Calculated properties

PBEsol predicts that LuLiSTe (No. 156) (remark: without LO-TO splitting) has a highest optical phonon frequency at Γ of 386 cm^-1. AM05 gives Ca incorporated on the Zr sublattice (Ca_{Zr}) in Co7Zr4Ge6 (No. 229) (1 in every 8 substituted) (remark: doubtful: it includes the strain energy of another functional's geometry) a substitutional energy of 1.45 eV.